Relaxed structures from a DFT study of an ordered alloy with As on 1 of 16 W sites in W (Im-3m); neutral W15As cell of symmetry Pm-3m, in tension along [100]

They can include metastable forms, forms that only their symmetry keeps from distorting, and reference structures, such as a clean host or a free molecule. Many lattices were held, and may come from another functional.

The crystal with its guest (W15As), relaxed in r2SCAN with the lattice free:
{"group": "Pm-3m", "cell": {"a": 6.321}, "sites": [["As", "1a", 0, 0, 0], ["W", "1b", 0.5, 0.5, 0.5], ["W", "3c", 0, 0.5, 0.5], ["W", "3d", 0, 0, 0.5], ["W", "8g", 0.2507, 0.2507, 0.2507]]}

The crystal with its guest (W15As), relaxed in r2SCAN with its tensile strain held at 1% and its other strains free:
{"group": "P4/mmm", "cell": {"a": 6.301, "c": 6.384}, "sites": [["As", "1a", 0, 0, 0], ["W", "1b", 0, 0, 0.5], ["W", "1c", 0.5, 0.5, 0], ["W", "1d", 0.5, 0.5, 0.5], ["W", "2e", 0, 0.5, 0.5], ["W", "2f", 0, 0.5, 0], ["W", "8r", 0.2507, 0.2507, 0.2508]]}

The crystal with its guest (W15As), relaxed in r2SCAN with its tensile strain held at 2.5% and its other strains free:
{"group": "P4/mmm", "cell": {"a": 6.272, "c": 6.479}, "sites": [["As", "1a", 0, 0, 0], ["W", "1b", 0, 0, 0.5], ["W", "1c", 0.5, 0.5, 0], ["W", "1d", 0.5, 0.5, 0.5], ["W", "2e", 0, 0.5, 0.5], ["W", "2f", 0, 0.5, 0], ["W", "8r", 0.2507, 0.2507, 0.251]]}

The crystal with its guest (W15As), relaxed in r2SCAN with its tensile strain held at 5% and its other strains free:
{"group": "P4/mmm", "cell": {"a": 6.224, "c": 6.637}, "sites": [["As", "1a", 0, 0, 0], ["W", "1b", 0, 0, 0.5], ["W", "1c", 0.5, 0.5, 0], ["W", "1d", 0.5, 0.5, 0.5], ["W", "2e", 0, 0.5, 0.5], ["W", "2f", 0, 0.5, 0], ["W", "8r", 0.2505, 0.2505, 0.2515]]}

The crystal with its guest (W15As), relaxed in r2SCAN with its tensile strain held at 7.5% and its other strains free:
{"group": "P4/mmm", "cell": {"a": 6.175, "c": 6.795}, "sites": [["As", "1a", 0, 0, 0], ["W", "1b", 0, 0, 0.5], ["W", "1c", 0.5, 0.5, 0], ["W", "1d", 0.5, 0.5, 0.5], ["W", "2e", 0, 0.5, 0.5], ["W", "2f", 0, 0.5, 0], ["W", "8r", 0.2502, 0.2502, 0.2519]]}

The crystal with its guest (W15As), relaxed in r2SCAN with its tensile strain held at 10% and its other strains free:
{"group": "P4/mmm", "cell": {"a": 6.126, "c": 6.953}, "sites": [["As", "1a", 0, 0, 0], ["W", "1b", 0, 0, 0.5], ["W", "1c", 0.5, 0.5, 0], ["W", "1d", 0.5, 0.5, 0.5], ["W", "2e", 0, 0.5, 0.5], ["W", "2f", 0, 0.5, 0], ["W", "8r", 0.25, 0.25, 0.2526]]}

The crystal with its guest (W15As), relaxed in r2SCAN with its tensile strain held at 12.5% and its other strains free:
{"group": "P4/mmm", "cell": {"a": 6.074, "c": 7.111}, "sites": [["As", "1a", 0, 0, 0], ["W", "1b", 0, 0, 0.5], ["W", "1c", 0.5, 0.5, 0], ["W", "1d", 0.5, 0.5, 0.5], ["W", "2e", 0, 0.5, 0.5], ["W", "2f", 0, 0.5, 0], ["W", "8r", 0.25, 0.25, 0.2529]]}

The crystal with its guest (W15As), relaxed in r2SCAN with its tensile strain held at 15% and its other strains free:
{"group": "P4/mmm", "cell": {"a": 6.017, "c": 7.269}, "sites": [["As", "1a", 0, 0, 0], ["W", "1b", 0, 0, 0.5], ["W", "1c", 0.5, 0.5, 0], ["W", "1d", 0.5, 0.5, 0.5], ["W", "2e", 0, 0.5, 0.5], ["W", "2f", 0, 0.5, 0], ["W", "8r", 0.2501, 0.2501, 0.2525]]}

The crystal with its guest (W15As), relaxed in r2SCAN with its tensile strain held at 17.5% and its other strains free:
{"group": "P4/mmm", "cell": {"a": 5.951, "c": 7.427}, "sites": [["As", "1a", 0, 0, 0], ["W", "1b", 0, 0, 0.5], ["W", "1c", 0.5, 0.5, 0], ["W", "1d", 0.5, 0.5, 0.5], ["W", "2e", 0, 0.5, 0.5], ["W", "2f", 0, 0.5, 0], ["W", "8r", 0.2503, 0.2503, 0.2507]]}

The crystal with its guest (W15As), relaxed in r2SCAN with its tensile strain held at 16.25% and its other strains free:
{"group": "P4/mmm", "cell": {"a": 5.984, "c": 7.348}, "sites": [["As", "1a", 0, 0, 0], ["W", "1b", 0, 0, 0.5], ["W", "1c", 0.5, 0.5, 0], ["W", "1d", 0.5, 0.5, 0.5], ["W", "2e", 0, 0.5, 0.5], ["W", "2f", 0, 0.5, 0], ["W", "8r", 0.2502, 0.2502, 0.2515]]}

The crystal with its guest (W15As), relaxed in r2SCAN with its tensile strain held at 14.19% and its other strains free:
{"group": "P4/mmm", "cell": {"a": 6.035, "c": 7.217}, "sites": [["As", "1a", 0, 0, 0], ["W", "1b", 0, 0, 0.5], ["W", "1c", 0.5, 0.5, 0], ["W", "1d", 0.5, 0.5, 0.5], ["W", "2e", 0, 0.5, 0.5], ["W", "2f", 0, 0.5, 0], ["W", "8r", 0.2501, 0.2501, 0.2523]]}

The crystal with its guest (W15As), relaxed in PBEsol with the lattice free:
{"group": "Pm-3m", "cell": {"a": 6.297}, "sites": [["As", "1a", 0, 0, 0], ["W", "1b", 0.5, 0.5, 0.5], ["W", "3c", 0, 0.5, 0.5], ["W", "3d", 0, 0, 0.5], ["W", "8g", 0.2505, 0.2505, 0.2505]]}

The crystal with its guest (W15As), relaxed in PBEsol with its tensile strain held at 1% and its other strains free:
{"group": "P4/mmm", "cell": {"a": 6.277, "c": 6.36}, "sites": [["As", "1a", 0, 0, 0], ["W", "1b", 0, 0, 0.5], ["W", "1c", 0.5, 0.5, 0], ["W", "1d", 0.5, 0.5, 0.5], ["W", "2e", 0, 0.5, 0.5], ["W", "2f", 0, 0.5, 0], ["W", "8r", 0.2505, 0.2505, 0.2506]]}

The crystal with its guest (W15As), relaxed in PBEsol with its tensile strain held at 2.5% and its other strains free:
{"group": "P4/mmm", "cell": {"a": 6.247, "c": 6.454}, "sites": [["As", "1a", 0, 0, 0], ["W", "1b", 0, 0, 0.5], ["W", "1c", 0.5, 0.5, 0], ["W", "1d", 0.5, 0.5, 0.5], ["W", "2e", 0, 0.5, 0.5], ["W", "2f", 0, 0.5, 0], ["W", "8r", 0.2505, 0.2505, 0.2508]]}

The crystal with its guest (W15As), relaxed in PBEsol with its tensile strain held at 5% and its other strains free:
{"group": "P4/mmm", "cell": {"a": 6.197, "c": 6.612}, "sites": [["As", "1a", 0, 0, 0], ["W", "1b", 0, 0, 0.5], ["W", "1c", 0.5, 0.5, 0], ["W", "1d", 0.5, 0.5, 0.5], ["W", "2e", 0, 0.5, 0.5], ["W", "2f", 0, 0.5, 0], ["W", "8r", 0.2503, 0.2503, 0.2511]]}

The crystal with its guest (W15As), relaxed in PBEsol with its tensile strain held at 7.5% and its other strains free:
{"group": "P4/mmm", "cell": {"a": 6.147, "c": 6.769}, "sites": [["As", "1a", 0, 0, 0], ["W", "1b", 0, 0, 0.5], ["W", "1c", 0.5, 0.5, 0], ["W", "1d", 0.5, 0.5, 0.5], ["W", "2e", 0, 0.5, 0.5], ["W", "2f", 0, 0.5, 0], ["W", "8r", 0.2501, 0.2501, 0.2515]]}

The crystal with its guest (W15As), relaxed in PBEsol with its tensile strain held at 10% and its other strains free:
{"group": "P4/mmm", "cell": {"a": 6.096, "c": 6.926}, "sites": [["As", "1a", 0, 0, 0], ["W", "1b", 0, 0, 0.5], ["W", "1c", 0.5, 0.5, 0], ["W", "1d", 0.5, 0.5, 0.5], ["W", "2e", 0, 0.5, 0.5], ["W", "2f", 0, 0.5, 0], ["W", "8r", 0.2499, 0.2499, 0.252]]}

The crystal with its guest (W15As), relaxed in PBEsol with its tensile strain held at 15% and its other strains free:
{"group": "P4/mmm", "cell": {"a": 5.982, "c": 7.241}, "sites": [["As", "1a", 0, 0, 0], ["W", "1b", 0, 0, 0.5], ["W", "1c", 0.5, 0.5, 0], ["W", "1d", 0.5, 0.5, 0.5], ["W", "2e", 0, 0.5, 0.5], ["W", "2f", 0, 0.5, 0], ["W", "8r", 0.2501, 0.2501, 0.2512]]}

The crystal with its guest (W15As), relaxed in PBEsol with its tensile strain held at 17.5% and its other strains free:
{"group": "P4/mmm", "cell": {"a": 5.915, "c": 7.399}, "sites": [["As", "1a", 0, 0, 0], ["W", "1b", 0, 0, 0.5], ["W", "1c", 0.5, 0.5, 0], ["W", "1d", 0.5, 0.5, 0.5], ["W", "2e", 0, 0.5, 0.5], ["W", "2f", 0, 0.5, 0], ["W", "8r", 0.2505, 0.2505, 0.2496]]}

The crystal with its guest (W15As), relaxed in PBEsol with its tensile strain held at 12.5% and its other strains free:
{"group": "P4/mmm", "cell": {"a": 6.042, "c": 7.084}, "sites": [["As", "1a", 0, 0, 0], ["W", "1b", 0, 0, 0.5], ["W", "1c", 0.5, 0.5, 0], ["W", "1d", 0.5, 0.5, 0.5], ["W", "2e", 0, 0.5, 0.5], ["W", "2f", 0, 0.5, 0], ["W", "8r", 0.2499, 0.2499, 0.2517]]}

The crystal with its guest (W15As), relaxed in RPBE with the lattice free:
{"group": "Pm-3m", "cell": {"a": 6.383}, "sites": [["As", "1a", 0, 0, 0], ["W", "1b", 0.5, 0.5, 0.5], ["W", "3c", 0, 0.5, 0.5], ["W", "3d", 0, 0, 0.5], ["W", "8g", 0.2507, 0.2507, 0.2507]]}

The crystal with its guest (W15As), relaxed in RPBE with its tensile strain held at 1% and its other strains free:
{"group": "P4/mmm", "cell": {"a": 6.363, "c": 6.447}, "sites": [["As", "1a", 0, 0, 0], ["W", "1b", 0, 0, 0.5], ["W", "1c", 0.5, 0.5, 0], ["W", "1d", 0.5, 0.5, 0.5], ["W", "2e", 0, 0.5, 0.5], ["W", "2f", 0, 0.5, 0], ["W", "8r", 0.2507, 0.2507, 0.2509]]}

The crystal with its guest (W15As), relaxed in RPBE with its tensile strain held at 2.5% and its other strains free:
{"group": "P4/mmm", "cell": {"a": 6.334, "c": 6.542}, "sites": [["As", "1a", 0, 0, 0], ["W", "1b", 0, 0, 0.5], ["W", "1c", 0.5, 0.5, 0], ["W", "1d", 0.5, 0.5, 0.5], ["W", "2e", 0, 0.5, 0.5], ["W", "2f", 0, 0.5, 0], ["W", "8r", 0.2507, 0.2507, 0.2511]]}

The crystal with its guest (W15As), relaxed in RPBE with its tensile strain held at 5% and its other strains free:
{"group": "P4/mmm", "cell": {"a": 6.284, "c": 6.702}, "sites": [["As", "1a", 0, 0, 0], ["W", "1b", 0, 0, 0.5], ["W", "1c", 0.5, 0.5, 0], ["W", "1d", 0.5, 0.5, 0.5], ["W", "2e", 0, 0.5, 0.5], ["W", "2f", 0, 0.5, 0], ["W", "8r", 0.2505, 0.2505, 0.2515]]}

The crystal with its guest (W15As), relaxed in RPBE with its tensile strain held at 7.5% and its other strains free:
{"group": "P4/mmm", "cell": {"a": 6.233, "c": 6.862}, "sites": [["As", "1a", 0, 0, 0], ["W", "1b", 0, 0, 0.5], ["W", "1c", 0.5, 0.5, 0], ["W", "1d", 0.5, 0.5, 0.5], ["W", "2e", 0, 0.5, 0.5], ["W", "2f", 0, 0.5, 0], ["W", "8r", 0.2502, 0.2502, 0.2519]]}

The crystal with its guest (W15As), relaxed in RPBE with its tensile strain held at 10% and its other strains free:
{"group": "P4/mmm", "cell": {"a": 6.18, "c": 7.021}, "sites": [["As", "1a", 0, 0, 0], ["W", "1b", 0, 0, 0.5], ["W", "1c", 0.5, 0.5, 0], ["W", "1d", 0.5, 0.5, 0.5], ["W", "2e", 0, 0.5, 0.5], ["W", "2f", 0, 0.5, 0], ["W", "8r", 0.25, 0.25, 0.2525]]}

The crystal with its guest (W15As), relaxed in RPBE with its tensile strain held at 12.5% and its other strains free:
{"group": "P4/mmm", "cell": {"a": 6.127, "c": 7.181}, "sites": [["As", "1a", 0, 0, 0], ["W", "1b", 0, 0, 0.5], ["W", "1c", 0.5, 0.5, 0], ["W", "1d", 0.5, 0.5, 0.5], ["W", "2e", 0, 0.5, 0.5], ["W", "2f", 0, 0.5, 0], ["W", "8r", 0.2501, 0.2501, 0.2527]]}

The crystal with its guest (W15As), relaxed in RPBE with its tensile strain held at 15% and its other strains free:
{"group": "P4/mmm", "cell": {"a": 6.068, "c": 7.34}, "sites": [["As", "1a", 0, 0, 0], ["W", "1b", 0, 0, 0.5], ["W", "1c", 0.5, 0.5, 0], ["W", "1d", 0.5, 0.5, 0.5], ["W", "2e", 0, 0.5, 0.5], ["W", "2f", 0, 0.5, 0], ["W", "8r", 0.2503, 0.2503, 0.2521]]}

The crystal with its guest (W15As), relaxed in RPBE with its tensile strain held at 17.5% and its other strains free:
{"group": "P4/mmm", "cell": {"a": 6.002, "c": 7.5}, "sites": [["As", "1a", 0, 0, 0], ["W", "1b", 0, 0, 0.5], ["W", "1c", 0.5, 0.5, 0], ["W", "1d", 0.5, 0.5, 0.5], ["W", "2e", 0, 0.5, 0.5], ["W", "2f", 0, 0.5, 0], ["W", "8r", 0.2506, 0.2506, 0.2508]]}

The crystal with its guest (W15As), relaxed in RPBE with its tensile strain held at 13.6% and its other strains free:
{"group": "P4/mmm", "cell": {"a": 6.102, "c": 7.251}, "sites": [["As", "1a", 0, 0, 0], ["W", "1b", 0, 0, 0.5], ["W", "1c", 0.5, 0.5, 0], ["W", "1d", 0.5, 0.5, 0.5], ["W", "2e", 0, 0.5, 0.5], ["W", "2f", 0, 0.5, 0], ["W", "8r", 0.2502, 0.2502, 0.2524]]}
